First-principles data

Compound	Symmetry	Case	Method	Remark	Result	experiment
Cr3Si-type Nb3Pt	-	-	DFT-LDA	doubtful	density of states within about 0.4 eV of the Fermi energy 1.020 states/eV per atom	-
ordered PbSe0.25S0.75	-	sheet	r2SCAN meta-GGA	-	CBM depth below vacuum 2.6 eV	-
pre-perovskite PbTiO3	I4/m	vanadium incorporated on the Ti sublattice, V doping level: 12.5%	DFT (PBE)	doubtful	maximum site-projected spin moment 0.624 Bohr magnetons	-
Al2CTe	R3m	-	DFT (PBE)	-	mean atomic volume 20 Å3/atom	-
monoclinic PtNi2	P2/m	-	PET-OMat-S (machine-learned potential)	-	ΔH_f -0.1 eV/atom	-
Ge2Sb2S5	P-3m1	sheet, 1 layer	rev-vdW-DF2	-	CBM depth below vacuum 5.1 eV	-
hexagonal Mo3TlSe3	P63/m	(0001) facet, 4.5 Å thick	WC	doubtful: it includes the strain energy of another functional's geometry	surface energy per unit area 1.1 J/m²	-
trigonal Hf3SeS5	P31m	-	PET-OMat-S+D3(BJ) (machine-learned potential)	-	mean atomic volume 22 Å3/atom	-
hexagonal LiAg3	P63/mmc	neutral Ag_{i} defect, +3% biaxial (0001) strain, 24-atom supercell, Ag-rich conditions	PET-OMat-S (machine-learned potential)	-	E_f 1.5 eV	-
Zn3SSe2	P3m1	(11-20) surface, 8.0 Å film	GLLB-SC	-	calculated minimum direct band gap 3.488 eV	-
B1 ZrN	-	(001) facet, 4.6 Å thick	r2SCAN+SOC	-	work function Φ 2.6 eV	ZrN (Fm-3m): work function 3.9 eV
rock-salt BaTe	Fm-3m	(110) facet, 4.9 Å thick	HSE06 hybrid DFT	-	calculated bandgap 3.1 eV	-
trigonal Cd2PCl	P3m1	sheet, 2 monolayers	SevenNet-0+D3(BJ) (machine-learned potential)	-	cleavage energy 0.2 J/m²	-
monoclinic In2GaAl2As5	Cm	(010) facet, 4.1 Å thick	PW91	doubtful: it includes the strain energy of another functional's geometry	surface energy per unit area 0.5 J/m²	-
K8ZnHgP2As2	Pm	-	DFT (PBEsol)	-	mean atomic volume 35 Å3/atom	-
orthorhombic HfZrTi2O8	Imm2	-	MACE-MPA-0 (machine-learned potential)	-	mean atomic volume 12 Å3/atom	-